## RhCuAl4 in I422, Au substituting for Rh, 1 in 4
DFT-PBE results
density of states within about 0.4 eV of the Fermi level: 0.391 states/eV per atom